Calculated properties

We ran PBEsol ΔSCF on r²SCAN+rVV10 geometries on an S atom (bonded to H and C, and to Hf of the surface; accepting an H bond from O) of intact adsorbed EtSH on HfO$_2$(001) (monoclinic, hydroxylated, bridging OH at 7.6 nm⁻²) (surface concentration Γ = 0.95 nm⁻²) (remark: not checked against measurements) and found that its S 2p3/2 BE shift from S bonded to H and C in ethyl mercaptan vapor is -0.25 eV. We ran r²SCAN ΔSCF on r²SCAN+rVV10 geometries on an S atom (bonded to H and C, and to 2 Rh of the surface) of intact adsorbed MeSH on uncovered (111) face of rhodium (surface concentration Γ = 1.01 nm⁻²) (remark: not checked against measurements; at best metastable, as a reacted form is lower) and found that its core-level S 2p3/2 binding-energy shift (relative to S bonded to H and C in gaseous MeSH, after adding the adsorbate-free surface's work function) is -0.15 eV, its initial-state part of the S 2p3/2 shift (relative to S bonded to H and C in gaseous MeSH, after adding the adsorbate-free surface's work function) is 3.51 eV and its final-state (screening) part of the S 2p3/2 shift (relative to S bonded to H and C in gaseous MeSH, after adding the adsorbate-free surface's work function) is -3.66 eV. When an S atom (bonded to H and C, and to 2 Co of the surface) of intact adsorbed BuSH on uncovered (0001) face of cobalt (surface concentration Γ = 1.19 nm⁻²) is calculated with RPBE ΔSCF on r²SCAN+rVV10 geometries (remark: not checked against measurements; at best metastable, as a reacted form is lower), the core-level S 2p3/2 binding-energy shift (relative to S bonded to H and C in gaseous BuSH, after adding the adsorbate-free surface's work function) is -0.45 eV. We ran PBEsol ΔSCF on r²SCAN+rVV10 geometries on an S atom (bonded to 4 F, and to 2 Si of the surface) of intact adsorbed SF4 on bare, unpassivated NiSi(010) (space group No. 62, Pnma setting, b shortest) (surface concentration Γ = 0.89 nm⁻²) (remark: not checked against measurements; the thin slab distorts; the surface is metastable, as it has a lower form; at best metastable, as a reacted form is lower) and found that its E$_B$(S 2p3/2) + Φ(adsorbate-free surface) − E$_B$(S 2p3/2 of S bonded to 4 F in gas-phase SF$_4$) is -5.58 eV. We ran r²SCAN ΔSCF on r²SCAN+rVV10 geometries on an S atom (bonded to H and C, and to Zr of the surface; donating an H bond to O) of intact adsorbed BuSH on clean ($\bar{1}$11)-oriented monoclinic ZrO$_2$ surface (surface concentration Γ = 0.75 nm⁻²) (remark: not checked against measurements; at best metastable, as a reacted form is lower) and found that its core-level S 2p3/2 binding-energy shift (relative to S bonded to H and C in gaseous BuSH) is -0.73 eV, its initial-state part of the S 2p3/2 shift (relative to S bonded to H and C in gaseous BuSH) is 0.92 eV and its final-state (screening) part of the S 2p3/2 shift (relative to S bonded to H and C in gaseous BuSH) is -1.65 eV. We ran PBEsol ΔSCF on r²SCAN+rVV10 geometries on an S atom (bonded to 2 H, and to Si of the surface) of intact adsorbed H2S on bare β-Si3N4(10-10) (coverage 0.76 per nm²) (remark: not checked against measurements; less sure, as electrons probably drifted into a level that the hole pulls down) and found that its S 2p3/2 core-level shift with respect to S bound to 2 H atoms in gaseous H$_2$S is 1.67 eV. We ran PBEsol ΔSCF on r²SCAN+rVV10 geometries on an S atom (bonded to H and C, and to Zn of the surface) of intact adsorbed EtSH on bare zinc-blende ZnS(110) (coverage 0.82 per nm²) (remark: not checked against measurements) and found that its S 2p3/2 BE shift from S bonded to H and C in ethyl mercaptan vapor is -0.12 eV.